[HISS] interstitial H near the interface of amorphous HfO2 on amorphous In2O3, 2.3 Å into the amorphous In2O3 from interface 1, bonded to 1 O at charge +1, bonded to 2 In at charge -1, Fermi level at the VBM of amorphous In2O3, against H2 molecules (remark: one site in one model; its depth differs with its charge; not checked against measurements): ΔH_f (q = -1) = 4.25 eV
[optB88-vdW//rev-vdW-DF2] BOC(CH3)(CHC(CH3)(O)) adsorbed on Mo(111) (remark: the same calculation in rev-vdW-DF2 missed its lab check): ΔE_f [BH3(g)/H2O(g)/CH4(g)/H2(g) reference] = 1.23 eV
[HISS] interstitial O near the interface of Al2O3 on As-terminated In0.5Ga0.5As(001), 3.1 Å into the In0.5Ga0.5As from interface 1, the upper As-terminated (001) face of In0.5Ga0.5As against Al2O3, bonded to 1 As + 1 Ga at charge 0, bonded to 1 Al + 1 Ga at charge -2, Fermi level at the VBM of In0.5Ga0.5As, against O2 molecules (remark: one site in one model; not converged with the cell's size; its depth differs with its charge; not checked against measurements): ΔH_f (q = -1) = -0.65 eV
[HSE06] self-trapped holes (a peroxide at charge +2) in amorphous Ga-Zn oxide (Ga:Zn = 1:2), on atoms within a few Å of an O site at the top of the valence band, originally bonded to Zn at 1.94 Å, Zn at 1.95 Å, Zn at 1.99 Å, Zn at 2.04 Å, Fermi level at the conduction band minimum, against the perfect film (remark: a learned potential made the glass; not checked against measurements, and a related check on crystals missed; one site in one model): charged-state formation energy (q = +2) = 4.72 eV
[r2SCAN] an O vacancy near the interface of amorphous HfO2 on amorphous Al2O3, 5.5 Å into the amorphous HfO2 from interface 1, at a site bonded to 3 Hf, Fermi level at the VBM of amorphous HfO2, against O2 molecules (remark: one site in one model; not checked against measurements): ΔH_f (q = 0) = 6.60 eV
[RPBE//rev-vdW-DF2] Ta(NH3)Cp2 adsorbed on N-terminated ε-TaN(10-11) (remark: the same calculation in rev-vdW-DF2 missed its lab check): formation energy taking Ta(s), CH4(g), NH3(g) and H2(g) as the reference states = 11.88 eV
[HSE06] near-interface V_Si for SiO2 on polar-face 4H-SiC (model 3), 0.6 Å into the 4H-SiC from interface 1, the Si face, (0001), of 4H-SiC against SiO2, at a site bonded to 3 C + 1 O, Fermi level at the VBM of 4H-SiC, against Si (remark: one site in one model; the defect moves or rebonds away from this site; includes a wider rearrangement of the stack; its rebonding leaves an atom further out short of a bond; not checked against measurements): ΔH_f (q = +2) = 3.96 eV
[rev-vdW-DF2] Cu(CH3CH(CH2)CH3) adsorbed on Al/Cu-terminated θ-CuAl2(101) (remark: this method missed its lab check; a bond is so stretched that an adsorbate may be little more than its pieces): E_form (ref. Cu(s), CH4(g), H2(g)) = 2.28 eV
[RPBE//rev-vdW-DF2] Co/Si-terminated CoSi2(110) with adsorbed CH3C(CH)O (remark: the same calculation in rev-vdW-DF2 missed its lab check): formation energy taking CH4(g), H2O(g) and H2(g) as reference states = 3.32 eV
[r2SCAN+rVV10//rev-vdW-DF2] Ir–(cyclic CH2CHCHCHCHCH) fragment on the Ir(100) surface (remark: the same calculation in rev-vdW-DF2 missed its lab check): E_form (ref. Ir(s), CH4(g), H2(g)) = 5.29 eV
[r2SCAN] extra B atom at an interstitial site near the amorphous Al2O3/amorphous InGaZn4O7 interface, 1.2 Å into the amorphous InGaZn4O7 from interface 1, bonded to 3 O at charge +3, bonded to 3 O at charge +1, Fermi level at the VBM of amorphous InGaZn4O7, against α-rhombohedral B (remark: one site in one model; not converged with the cell's size; its depth differs with its charge; not checked against measurements): ΔH_f (q = +3) = -6.16 eV, ΔH_f (q = +2) = -2.40 eV
[r2SCAN+rVV10//rev-vdW-DF2] atomic O on the mixed Al/Ru-terminated RuAl(110) surface (remark: the same calculation in rev-vdW-DF2 missed its lab check; the slab's lower magnetic state isn't used): ΔE_form (ref. H2O(g) and H2(g)) = -0.86 eV
[rev-vdW-DF2] CH2C(O)CHCCH on Al/Ir-terminated IrAl(110) at an initial Al adatom coverage of 11.7 × 10¹⁴ cm⁻², 1.02 nm² cell (remark: this method missed its lab check on clean surfaces; the surface itself rearranges): formation energy taking CH4(g), H2O(g) and H2(g) as reference states = 4.25 eV, ΔE_ads relative to the clean surface (positive = weaker adsorption) = -0.81 eV
[r2SCAN] H interstitial near the interfaces of a HfO2/SiO2/Si(001) gate stack, 1.3 Å into the amorphous SiO2 from interface 1, the upper (001) face of Si against SiO2, bonded to 1 Si at charge +1, bonded to 1 Si at charge -1, Fermi level at the VBM of Si, against H2 molecules (remark: one site in one model; its rebonding leaves an atom further out short of a bond; not checked against measurements): ΔH_f (q = 0) = 1.05 eV
[HSE06] interstitial hydrogen near the interface between Si4O5N2 and Si(001), 8.2 Å into the Si from interface 2, bonded to 2 Si at charge +1, bonded to 1 Si at charge -1, Fermi level at the VBM of Si, against H2 molecules (remark: one site in one model; its depth differs with its charge; not checked against measurements): ΔH_f (q = -1) = 2.46 eV
[r2SCAN+rVV10//rev-vdW-DF2] CH2 adsorbed on the CH3-precovered Si-terminated Mo3Si(110) surface (7.4 CH3/nm²), 1.35 nm² cell (remark: the same calculation in rev-vdW-DF2 missed its lab check on clean surfaces; the layer rearranges into a lower form than its reference): ΔE_form (ref. CH4(g) and H2(g)) = 1.61 eV, ΔE_ads relative to the clean surface (positive = weaker adsorption) = 0.63 eV
[r2SCAN+rVV10//rev-vdW-DF2] atomic O adsorbed on Ru(10-15) precovered with 2.4 Me-amd per nm², 1.69 nm² cell, Me-amd: N,N'-dimethylacetamidinate (remark: the same calculation in rev-vdW-DF2 missed its lab check on clean surfaces): ΔE_form (ref. H2O(g) and H2(g)) = -0.67 eV
[HSE06] interstitial O near the interface of SiO2 with Al0.25Ga0.75N of either polarity, 0.4 Å into the amorphous SiO2 from interface 2, the N face, (000-1), of Al0.25Ga0.75N against SiO2, bonded to 1 N + 1 Si at charge +1, bonded to 1 Al + 1 Ga + 1 Si at charge -2, Fermi level at the VBM of Al0.25Ga0.75N, against O2 molecules (remark: one site in one model; not checked against measurements): ΔH_f (q = 0) = -0.04 eV, ΔH_f (q = -1) = 3.56 eV
[r2SCAN] an O vacancy near the interface of amorphous La2O3 on amorphous HfO2, 3.5 Å into the amorphous La2O3 from interface 1, at a site bonded to 4 La, Fermi level at the VBM of amorphous La2O3, against O2 molecules (remark: one site in one model; the defect moves or rebonds away from this site; not converged with the cell's size; a lower structure may be missing; not checked against measurements): ΔH_f (q = +2) = -0.71 eV
[r2SCAN] near-interface Hf_Si in the HfO2/Si(001) system, 1.3 Å into the Si from interface 2, the lower (001) face of Si against HfO2, at a site bonded to 4 Si, Fermi level at the VBM of Si, against hcp Hf and Si (remark: one site in one model; includes a wider rearrangement of the stack; not checked against measurements): ΔH_f (q = 0) = 1.86 eV, ΔH_f (q = -1) = 2.72 eV, ΔH_f (q = -2) = 3.56 eV
[HSE06] interstitial hydrogen near the interface between SiO2 and Si(001), 0.5 Å into the Si from interface 1, bonded to 1 O at charge +1, bonded to 1 Si at charge -1, Fermi level at the VBM of Si, against H2 molecules (remark: one site in one model; not checked against measurements): ΔH_f (q = 0) = 1.37 eV
[optB88-vdW//rev-vdW-DF2] cyclo[C(CHCH2)CHCHCHCH] adsorbed on Al-terminated NiAl(100) (remark: the same calculation in rev-vdW-DF2 missed its lab check): ΔE_form (ref. CH4(g) and H2(g)) = 4.99 eV
[rev-vdW-DF2] SiHCl2 adsorbed on Ru/Si-terminated CsCl-type RuSi(110) precovered with 16.5 Ru per nm², 0.97 nm² cell (remark: this method missed its lab check on clean surfaces; the surface itself rearranges; the program warned about an electronic state; an adsorbed state may be short-lived): formation energy taking HCl(g), SiH4(g) and H2(g) as reference states = -3.77 eV, ΔE_ads relative to the clean surface (positive = weaker adsorption) = -0.67 eV
[RPBE//rev-vdW-DF2] Rh–(cyclic C(CH2)CHCHCHCH) fragment on the Rh(100) surface (remark: the same calculation in rev-vdW-DF2 missed its lab check; an adsorbate's ring lies on the surface, and has nearly left its metal): E_form (ref. Rh(s), CH4(g), H2(g)) = 6.87 eV
[r2SCAN] Ga_As point defect near the interface of a coherent In0.5Ga0.5As epilayer on InP(001), 6.7 Å into the In0.5Ga0.5As from interface 1, at a site bonded to 2 Ga + 2 In, Fermi level at the VBM of In0.5Ga0.5As, against α-Ga and grey As (remark: one site in one model; not checked against measurements): ΔH_f (q = 0) = 2.08 eV, ΔH_f (q = -1) = 2.31 eV, ΔH_f (q = -2) = 2.88 eV
[rev-vdW-DF2] Ni(CH2CHCH2)Cp adsorbed on Ni/Si-terminated NiSi(111) precovered with 2.6 N(CH3)2 per nm², 1.16 nm² cell (remark: this method missed its lab check on clean surfaces): formation energy from gas-phase (allyl)(cyclopentadienyl)nickel = -1.27 eV
[rev-vdW-DF2] OC(O)CC(O)O adsorbed on Pt(111) (remark: this method missed its lab check): formation energy taking H2O(g), CH4(g) and H2(g) as reference states = 6.63 eV
[rev-vdW-DF2] CHCHCHCHC on Si-terminated HfSi(210) (b < c < a setting) (remark: this method missed its lab check): ΔE_form (ref. CH4(g) and H2(g)) = 5.00 eV
[RPBE//rev-vdW-DF2] N(CH3)2 adsorbed on Al-terminated γ-TiAl(110) precovered with 17.5 Al per nm², 1.37 nm² cell (remark: the same calculation in rev-vdW-DF2 missed its lab check on clean surfaces): formation energy taking CH4(g), NH3(g) and H2(g) as reference states = 1.56 eV, ΔE_ads relative to the clean surface (positive = weaker adsorption) = -0.40 eV
[HISS] H_i near the SiO2/Si0.75Ge0.25(001) interface, Si0.75Ge0.25 coherently strained to Si, 5.4 Å into the amorphous SiO2 from interface 1, bonded to 1 O at charge +1, bonded to 1 Si at charge -1, Fermi level at the VBM of Si0.75Ge0.25, against H2 molecules (remark: one site in one model; its depth differs with its charge; not checked against measurements): ΔH_f (q = +1) = 1.32 eV
[DD-PBE0] N occupying the oxygen site in amorphous 2:3:1 In-Ga-Zn oxide, at an O site originally bonded to Ga at 1.98 Å, In at 2.14 Å, In at 2.20 Å, In at 2.28 Å, Fermi level at the conduction band minimum, against ½N2 and ½O2 (remark: a learned potential made the glass; not checked against measurements, and a related check on crystals missed; one site in one model): charged-state formation energy (q = +1) = 5.05 eV
[r2SCAN+rVV10//rev-vdW-DF2] C2 adsorbate on the CoAl(110) slab with mixed Al–Co termination and a pre-existing adlayer of 6.6 AlCl units per nm², 0.91 nm² cell (remark: the same calculation in rev-vdW-DF2 missed its lab check on clean surfaces; the slab's lower magnetic state isn't used): ΔE_form (ref. CH4(g) and H2(g)) = 3.84 eV